Compound	Space group	Functional	Remark	Excess enthalpy over a mechanical mixture of F-43m LaPtBi and F-43m LaPtSb [meV per atom]
La2Pt2BiSb	P-4m2	PBEsol0	doubtful: it includes the strain energy of another functional's geometry	1.814